Simulation summary

With r2SCAN+D3(BJ), we obtain for ZrSnS4 in Pmc21 an effective mass of electrons of 0.53 m_e.